According to r²SCAN+rVV10, a surface Al atom (bonded to 3 N, and to Cl of the adsorbate; 1.8 Å below the adsorbate-free surface's top heavy atom) beside intact adsorbed AlMe2Cl on AlN(0001) with 75% F coverage relative to the top-layer Al sites (coverage = 1.00/nm2) (remark: the slab has an unscreened polarization field; at best metastable, as a reacted form is lower; a bond of the surface opens) has a smallest bond length d(Al–N) of 1.86 Å, a distance from Al to its farthest bonded N neighbor of 1.88 Å and an interatomic distance of the Al-Cl bond (substrate to adsorbate) of 2.27 Å.